First-principles data

compound & space group & theory & mean atomic volume [Å³ per atom] \\
\hline
LiBiO₃ & #167 & WC & 12.1 \\
PbSnSe₂ & #166 & DFT-PBE & 28.9 \\
SiSeS & #46 & PET-MAD-S 1.6+D3(BJ) (machine-learned potential) & 26.4 \\
GaAlS₃ & #148 & revPBE+D3(BJ) & 17.2 \\
HfTi₂CN₂ & #107 & PET-OMat-S (machine-learned potential) & 10.6 \\
KLiTa₂O₆ & #146 & DFT-PBEsol & 12.2 \\
Hg₅S₂Se₂Te & #44 & Stillinger-Weber (force field) & 27.9 \\
TiNbGa₂ & #47 & rev-vdW-DF2 & 16.0 \\